Calculated properties

Compound  Case  Method  Remark  Energy of reaction with all species adsorbed separately [eV]
reaction AlH(CH3)2* → AlH(CH3)* + CH3* on Al/Ni-terminated NiAl(110) precovered with 3.0 Me-amd per nm²  1.64 nm² cell, Me-amd: N,N'-dimethylacetamidinate  optB88-vdW//rev-vdW-DF2  this method puts whole depositions too far uphill  -0.32
the reaction Me-amd* → CH3CNCH3* + CH3N* on Al/Cu-terminated η2-CuAl(001) (axes b < c < a)  Me-amd: N,N'-dimethylacetamidinate  rev-vdW-DF2  not checked against measurements  0.45